Ir<sub>2</sub>AuZn<sub>3</sub> (P4/mmm, tetragonal), Al incorporated on the Zn sublattice (next to 4 Au, 4 Ir and 6 Zn), substituted fraction x = 1/12
functional: r2SCAN+SOC
remark: doubtful
electronic DOS in a window of about ±0.4 eV centered on the Fermi energy: 0.279 states/eV per atom